DFT results

According to r²SCAN, the (010) surface plane of silver aluminum ditelluride (#26) has a surface energy per unit area of 0.15 J/m^2. According to r2SCAN+U, La$_{2}$MgMnO$_{6}$ (#148) has a theoretical density of 6.45 g/cc and an energy relative to competing phases of -76 meV per atom. At the r2SCAN+rVV10 level, As$_{3}$Co$_{2}$Nb (#166) shows a heat of formation of -0.24 eV per atom. According to r²SCAN, barium gallate (#44) has a heat of formation of -2.43 eV per atom. At the r²SCAN level, Nb$_{7}$O$_{8}$ (#65) shows a theoretical density of 6.93 g/cc, an energy relative to competing phases of 9 meV per atom, a cohesive energy per atom of 6.85 eV per atom and a Fermi-level density of states of 0.22 per eV per atom. At the r²SCAN level, La$_{3}$PbRu (#194) shows an energy relative to competing phases of -18 meV per atom and a Fermi-level density of states of 0.55 per eV per atom. At the diffusion Monte Carlo on cohesion (with LDA's fixed nodes) level, BBe$_{4}$LiN$_{4}$ (#59) shows a diffusion Monte Carlo cohesive energy of 5.07 eV per atom. At the r²SCAN level, Ba$_{5}$P$_{3}$Zr$_{2}$ (#156) (remark: the magnetic order is undecided) shows a magnetic moment per atom of 0.22 μ_B/atom. According to r2SCAN+rVV10, FMgPSr (#129) has a heat of formation of -2.31 eV per atom. According to r²SCAN, BaO$_{5}$Zn$_{4}$ (#31) has an average volume per atom of 13.2 Å^3/atom. At the r2SCAN+rVV10 level, GeTe$_{6}$Y$_{2}$Zr (#5) shows a theoretical density of 5.58 g/cc, an energy relative to competing phases of 63 meV per atom and a cohesive energy per atom of 4.49 eV per atom. According to HSE06, BiO$_{6}$PaTh (#44) has a computed smallest direct band-gap energy E$_{g}$,dir of 3.96 eV. At the r²SCAN level, AgAl$_{3}$O$_{5}$ (#8) shows a magnetic moment per atom of 0.00 μ_B/atom. According to r²SCAN, the (331) surface of ScNiCuGa (F-43m) (no spin) has a surface energy per unit area of 1.56 J/m^2. According to r²SCAN, LiS$_{3}$Zr$_{2}$ (#12) (ISPIN = 1) has a heat of formation of -1.74 eV per atom. At the r2SCAN+rVV10 level, K$_{2}$Se$_{2}$Te (#36) shows a rigidity modulus of 13 GPa and a modulus of elasticity in tension of 32 GPa. At the SCAN level, AlAs$_{2}$Na$_{3}$ (#72) shows a theoretical density of 2.85 g/cc. In experiments on it, the density is 2.8 g/cm³ (orthorhombic, calculated from lattice parameters, X-ray). According to r²SCAN, Al$_{4}$PtRh$_{3}$ (#123) has a K$_{0}$ of 212 GPa. At the HSE06 level, SrTe$_{4}$Y$_{2}$ (#12) shows a computed smallest direct band-gap energy E$_{g}$,dir of 1.87 eV and a computed band gap with SOC of 1.35 eV. According to r²SCAN, C$_{6}$K$_{3}$N$_{12}$PbTi$_{2}$ (#146) (remark: the magnetic order is undecided) has a magnetic moment per atom of 0.04 μ_B/atom. According to r2SCAN+U, LiMoSiO4 (Pnma) has a K$_{0}$ of 125 GPa. At the r²SCAN level, BaTe2 (I4/mcm) shows a heat of formation of -1.43 eV per atom. According to r²SCAN, the (112) surface plane of MnMo$_{3}$ (#123) has a work function Φ of 3.92 eV. According to r2SCAN+rVV10, AgInTe$_{4}$Zr (#6) (ISPIN = 1) has a theoretical density of 6.04 g/cc, a cohesive energy per atom of 3.71 eV per atom and a Fermi-level density of states of 0.075 per eV per atom. At the r2SCAN+rVV10 level, TlGaSn7 (P-43m) shows a magnetic moment per atom of 0.00 μ_B/atom. At the PET-MAD, harmonic, on a structure that the potential relaxed and DFT didn't level, Cu2Pd3Te4 (R-3m) shows a MLIP-predicted lowest ω$_{opt}$(Γ) (< 0 if imaginary) of 30 cm^-1, a highest Γ-point phonon frequency without LO-TO splitting (machine-learning potential) of 202 cm^-1, a lowest phonon frequency at cell-doubling wavevectors from a machine-learning potential (negative if imaginary) of 13 cm^-1, a most negative phonon frequency (MLIP, 0 if no imaginary modes) of 0 cm^-1, a maximum phonon frequency (machine-learning potential) of 203 cm^-1 and an average vibrational frequency calculated with a machine-learned force field of 104 cm^-1. At the r2SCAN+U level, Cu$_{3}$NaO$_{12}$Os$_{4}$ (#204) shows a magnetic moment per atom of 0.00 μ_B/atom. According to r²SCAN, the (10-13) surface plane of dhcp iron(I) hydride has a work function Φ of 4.46 eV. At the r²SCAN level, B$_{16}$LiTiZr$_{6}$ (#191) shows a rigidity modulus of 223 GPa and a modulus of elasticity in tension of 504 GPa. According to r2SCAN+rVV10, the (01-12) surface plane of elemental sulfur (#148) has a surface energy per unit area of 0.16 J/m^2. According to HSE06, Al$_{3}$C$_{3}$La (#194) has a computed band-gap energy of 0.00 eV. At the r²SCAN level, MnAs2 (Pnnm) shows an average volume per atom of 18.5 Å^3/atom.